Formula & Symmetry & Case & Method & Remark & Result \\
\hline
TcAl6 & Cmcm & (110) surface, ending in Al over 2 Al & DFT (r2SCAN) & - & work function φ 4.31 eV \\
ZnFe0.5V1.5O4 & I4_1/a & substitutionally disordered alloy & hybrid DFT (HSE06) & - & calculated band-gap energy 2.25 eV \\
anti-ThCr2Si2-type BiGd2O2(101) & - & terminated by a half layer of Bi over O & DFT (r2SCAN) & - & Gd magnetic moment (topmost sites, within atomic spheres) 6.81 Bohr magnetons \\
wurtzite GaN & P63mc & Al on Ga's site next to C on Ga's site & hybrid DFT (HSE06) & shallow levels aren't counted & most positive stable net charge 2 e; lower limit of the stable charge-state range 1 e \\
SnAl2Te(001) & I-42d & terminated by a half layer of Al over SnTe & r2SCAN+rVV10 & - & specific surface energy 0.79 J/m^2 \\
4H-SiC & P63mc & Al on Si's site next to Si on C's site & hybrid DFT (HSE06) & - & pair binding energy (Fermi energy at mid-gap, positive if bound) -0.41 eV; pair binding energy (Fermi energy at the conduction band edge, positive if bound) -0.41 eV; pair binding energy (neutral pair from neutral constituents, positive if bound) 0.87 eV \\
NaCl-type strontium sulfide(210) & - & terminated by a half layer of SrS over SrS & r2SCAN+rVV10 & - & height of occupied surface states above the valence-band maximum (VBM) 0.32 eV; isotropic part of the surface stress tensor (positive for tension) 0.6 N/m \\
SbO2F & Cc & O-on-F antisite defect, host decomposition products as atomic reservoirs & r2SCAN with HSE06 band edges & further charges may be stable & E_form (E_F at midgap) 1.43 eV \\
WCaF5(11-2) & C2/c & terminated by 2 F over F & r2SCAN+U & - & calculated band gap at the surface 2.15 eV \\
Cu2In2SeS3 & C2 & Se vacancy, in the growth that favours it most & r2SCAN with HSE06 band edges & further charges may be stable & E_form (E_F at midgap) 1.06 eV \\
Fe2MoP12 & Pbcn & Fe vacancy, in the growth regime where the defect forms most readily & r2SCAN with HSE06 band edges & further charges may be stable & formation energy (charge 0, Fermi level at VBM) 3.21 eV; formation energy (charge -1, Fermi level at VBM) 3.35 eV; formation energy (charge -2, Fermi level at VBM) 4.17 eV \\
ternary skutterudite Ge3Ir2S3 & R-3 & O dopant on a S site, 18f position, fractional coordinates 0.03, 0.19, 0.83, synthesis conditions most favouring the defect & r2SCAN with HSE06 band edges & - & formation energy (charge 0, Fermi level at VBM) 1.40 eV; formation energy (charge -1, Fermi level at VBM) 2.65 eV; formation energy (charge -2, Fermi level at VBM) 4.05 eV \\
NiMg4O5(201) & C2/m & terminated by a half layer of Ni over O & r2SCAN+U & - & outward displacement of the outermost Ni atoms relative to the slab centre -0.08 Å \\
CuPt-ordered Ga2AsP & R3m & As vacancy & hybrid DFT (HSE06) & further charges may be stable & donor level (+1/0) above E_v 0.78 eV; donor level (+1/0) below E_c 1.07 eV; acceptor level (0/-1) above E_v 0.84 eV; acceptor level (0/-1) below E_c 1.01 eV; double acceptor level (-1/-2) above E_v 1.49 eV; double acceptor level (-1/-2) below E_c 0.37 eV \\
Ga2Cu2Te3Se(110) & C2 & terminated by Te over Ga, from the bulk band edges & hybrid DFT (HSE06) & - & E_vac − E_CBM 3.87 eV \\
ZnBeGe2As4 & I-42m & Ni dopant on a Zn site, in the growth regime where the defect forms most readily & r2SCAN with HSE06 band edges & - & formation energy (charge +2, Fermi level at VBM) 1.53 eV; formation energy (charge +1, Fermi level at VBM) 0.81 eV; formation energy (charge 0, Fermi level at VBM) 0.81 eV; formation energy (charge -1, Fermi level at VBM) 1.44 eV; formation energy (charge -2, Fermi level at VBM) 2.55 eV \\